Computed values

- alpha-calcium fluoride, point defect S_F: hybrid DFT (HSE06) nearest-neighbour S–F distance, charge state +5 1.61 Å, S off-site displacement, q = +5 1.89 Å, nearest-neighbour S–F distance, charge state +3 1.81 Å, S off-site displacement, q = +3 1.80 Å, nearest-neighbour S–F distance, charge state +1 1.89 Å, S off-site displacement, q = +1 0.04 Å